With HSE06, on the structure from r²SCAN+U, we obtain for ZrV3O9 (C2/c, No. 15) an electronic part of the relative permittivity (εel) of 3.93.